Calculated properties

crystal	system	theory	remark	result
hydroxylated monoclinic HfO2(-111), with 2.3 terminal OH and 2.3 bridging OH per nm²	surface Hf atom (bonded to 6 O, and to N of the adsorbate; 1.8 Å below the adsorbate-free surface's top heavy atom) beside intact adsorbed NMe3, coverage 0.76 per nm²	r²SCAN ΔSCF on r²SCAN+rVV10 geometries	its lab check passed, but had no case like this; less sure for a transition metal in a compound	binding energy offset of the hafnium 4f7/2 photoemission peak from the substrate's own peak -0.14 eV; Hf 4f7/2 XPS shift due to initial-state effects, measured from the substrate's own peak -0.18 eV; core-hole screening contribution to the Hf 4f7/2 BE shift relative to the substrate signal 0.04 eV
α-cristobalite SiO2(101) with 4.9 single silanols per nm²	Hf atom (in Cl3HHfInO2; bonded to O and 3 Cl, and to O of the surface) of the adsorbed product of the step In-O-H* + HfCl4 → In-O-HfCl3* + HCl (earlier: InMe3 binds at O-H and loses Me as CH4, then H2O replaces the grafted group's Me with OH, releasing CH4 (twice)), coverage 0.61 per nm²	HSE06 ΔSCF on r²SCAN+rVV10 geometries	not checked against measurements; the product may have lower forms; less sure for a transition metal in a compound	E$_B$(Hf 4f7/2) − E$_B$(Hf 4f7/2 of Hf bonded to 4 Cl in gas-phase HfCl$_4$) -1.46 eV
(111)-oriented TiN with O on every N site of the next growth layer and H attached to one of every three such O atoms	Hf atom (in C6H18HfN3; bonded to 3 N, and to O of the surface) of the adsorbed product of the step O-H* + Hf(NMe2)4 → O-Hf(NMe2)3* + HNMe2, at a coverage of 1.08/nm²	r²SCAN ΔSCF on r²SCAN+rVV10 geometries	not checked against measurements; an idealized termination; the product may have lower forms; the hole is probably overscreened in this small cell; less sure for a transition metal in a compound	core-level Hf 4f7/2 binding-energy shift (relative to Hf bonded to 4 N in gaseous Hf(NMe2)4, after adding the adsorbate-free surface's work function) -0.65 eV; final-state (screening) part of the Hf 4f7/2 shift (relative to Hf bonded to 4 N in gaseous Hf(NMe2)4, after adding the adsorbate-free surface's work function) -1.37 eV
hydroxylated α-Al2O3(0001), with 15.3 bridging OH per nm²	Hf atom (bonded to 4 O, and to 3 O of the surface) of intact adsorbed Hf(OMe)4, coverage 0.73 per nm²	r²SCAN ΔSCF on r²SCAN+rVV10 geometries	not checked against measurements; less sure for a transition metal in a compound	core-level Hf 4f7/2 binding-energy shift (relative to Hf bonded to 4 O in gaseous Hf(OMe)4) -1.39 eV; initial-state part of the Hf 4f7/2 shift (relative to Hf bonded to 4 O in gaseous Hf(OMe)4) -0.39 eV; final-state (screening) part of the Hf 4f7/2 shift (relative to Hf bonded to 4 O in gaseous Hf(OMe)4) -1.00 eV
O(2×2)/Ru(0001) surface with hcp-site O at 1/4 ML coverage	Hf atom (bonded to 4 Cl, and to O of the surface) of intact adsorbed HfCl4, at a coverage of 0.99/nm²	r²SCAN ΔSCF on r²SCAN+rVV10 geometries	not checked against measurements; less sure for a transition metal in a compound	Hf 4f7/2 chemical shift from hafnium bonded to 4 Cl in the free HfCl$_4$ molecule, vacuum-referenced by adding the adsorbate-free surface's work function -2.81 eV; Hf 4f7/2 BE shift due to initial-state effects, relative to Hf with bonds to 4 Cl in HfCl$_4$ vapor, with the adsorbate-free surface's WF added -0.04 eV; screening contribution to the Hf 4f7/2 binding energy shift with respect to Hf bound to 4 Cl in gaseous HfCl$_4$, with the work function of the adsorbate-free surface added -2.77 eV
AlN(10-10), with one OH on each top Al and one H on each top N	Hf atom (in Cl3Hf; bonded to 3 Cl, and to 2 O of the surface) of the adsorbed product of the step O-H* + HfCl4 → O-HfCl3* + HCl, coverage 1.08 per nm²	PBEsol ΔSCF on r²SCAN+rVV10 geometries	not checked against measurements; the surface is metastable, as it has a lower form; the product may have lower forms; less sure for a transition metal in a compound	E$_B$(Hf 4f7/2) − E$_B$(Hf 4f7/2 of Hf bonded to 4 Cl in gas-phase HfCl$_4$) -2.61 eV
Cl/Si(100)-(2×1) (1 ML, one Cl per dimer atom)	Hf atom (in C4H12HfO4; bonded to 4 O, and to 2 Cl of the surface) of reacted Hf(OMe)4 (turned into C4H12Cl2HfO4 (with Cl2 from the slab, on Si)), at a coverage of 0.85/nm²	r²SCAN ΔSCF on r²SCAN+rVV10 geometries	not checked against measurements; other products may be lower; less sure for a transition metal in a compound	core-level Hf 4f7/2 binding-energy shift (relative to Hf bonded to 4 O in gaseous Hf(OMe)4) 0.33 eV; initial-state part of the Hf 4f7/2 shift (relative to Hf bonded to 4 O in gaseous Hf(OMe)4) 1.88 eV; final-state (screening) part of the Hf 4f7/2 shift (relative to Hf bonded to 4 O in gaseous Hf(OMe)4) -1.55 eV
bare (0001) β-Si$_3$N$_4$	Hf atom (bonded to 4 Cl, and to 3 N of the surface) of intact adsorbed HfCl4, at a coverage of 0.67/nm²	PBEsol ΔSCF on r²SCAN+rVV10 geometries	not checked against measurements; the surface is metastable, as it has a lower form; partly dissociated, with a bond stretched by over 18%; less sure, as electrons probably drifted into a level that the hole pulls down; less sure for a transition metal in a compound	E$_B$(Hf 4f7/2) − E$_B$(Hf 4f7/2 of Hf bonded to 4 Cl in gas-phase HfCl$_4$) -1.75 eV
zinc-blende ZnS(110), with one H2S for each top Zn, a third of them split into SH and H	Hf atom (in Cl3Hf; bonded to 3 Cl, and to 3 S of the surface) of the adsorbed product of the step S-H* + HfCl4 → S-HfCl3* + HCl, at a coverage of 0.82/nm²	HSE06 ΔSCF on r²SCAN+rVV10 geometries	not checked against measurements; the surface is metastable, as it has a lower form; the product may have lower forms; less sure, as electrons probably drifted into a level that the hole pulls down; less sure for a transition metal in a compound	E$_B$(Hf 4f7/2) − E$_B$(Hf 4f7/2 of Hf bonded to 4 Cl in gas-phase HfCl$_4$) -2.33 eV
bare wurtzite ZnO(10$\bar{1}$0) surface	Hf atom (in C6H18HfN3; bonded to 3 N, and to 2 O of the surface) of the adsorbed product of the step Hf(NMe2)4 → Hf(NMe2)3* + NMe2*, at a coverage of 0.75/nm²	PBEsol ΔSCF on r²SCAN+rVV10 geometries	not checked against measurements; the product may have lower forms; less sure for a transition metal in a compound	Hf 4f7/2 core-level binding energy shift relative to hafnium bonded to 4 nitrogen atoms in gas-phase tetrakis(dimethylamido)hafnium 1.00 eV
bare a-InGaZnO$_4$ surface	Hf atom (bonded to 4 Cl, and to 2 O of the surface) of intact adsorbed HfCl4, at a coverage of 0.86/nm²	PBEsol ΔSCF on r²SCAN+rVV10 geometries	not checked against measurements; one small patch, and a learned potential made the glass; less sure for a transition metal in a compound	E$_B$(Hf 4f7/2) − E$_B$(Hf 4f7/2 of Hf bonded to 4 Cl in gas-phase HfCl$_4$) -1.23 eV
clean CoSi$_2$(111) surface with Si–Co–Si trilayer termination	Hf atom (in Cl3Hf; bonded to 3 Cl, and to 4 Si and 3 Co of the surface) of reacted HfCl4 (split into Cl3Hf (on Co and Si) and Cl (on Co and Si)), at a coverage of 0.91/nm²	RPBE ΔSCF on r²SCAN+rVV10 geometries	not checked against measurements; other products may be lower; less sure for a transition metal in a compound	Hf 4f7/2 chemical shift from hafnium bonded to 4 Cl in the free HfCl$_4$ molecule, vacuum-referenced by adding the adsorbate-free surface's work function -3.33 eV
Ir(111) with a quarter monolayer of O adsorbed at fcc hollows in a (2×2) pattern	Hf atom (in HfI3; bonded to 3 I, and to 2 O and 2 Ir of the surface) of reacted HfI4 (split into HfI3 (on Ir and O) and I (on Ir)), at a coverage of 0.98/nm²	RPBE ΔSCF on r²SCAN+rVV10 geometries	not checked against measurements; other products may be lower; less sure for a transition metal in a compound	Hf 4f7/2 chemical shift from hafnium bonded to 4 I in the free HfI$_4$ molecule, vacuum-referenced by adding the adsorbate-free surface's work function -2.25 eV